Simulation summary

| crystal | system | functional | remark | adsorbate binding energy E_b (more negative = stronger binding) [eV] |
|---|---|---|---|---|
| Co(CO)₃(NO) on low-cristobalite SiO₂(101) with OSiMe3 and OH densities of 2.4 and 2.4 per nm², respectively | coverage 0.61 per nm², intact | HSE06-D3//r²SCAN+rVV10 | not checked against measurements; one of several forms of this termination | -0.52 |